Calculated properties

At the r²SCAN level, a Ga atom (bonded to 5 O; 3.97 Å from the defect) at an O vacancy (charge 0; the missing O was bonded to 2 Ga and 2 Zn; nearest metals Ga at 1.5 Å, Ga at 1.7 Å, Zn at 2.5 Å, Zn at 2.6 Å and Ga at 3.3 Å) in amorphous ternary oxide containing gallium and zinc in a mole ratio of 5 to 1 (remark: not checked against measurements; a learned potential made the glass; with the core hole its sign may differ) shows an initial-state Ga 1s binding energy relative to the average for gallium in the defect-free film of -0.04 eV and an initial-state Ga 1s core-level shift (CLS) from the same atom's binding energy in the pristine structure of -0.06 eV.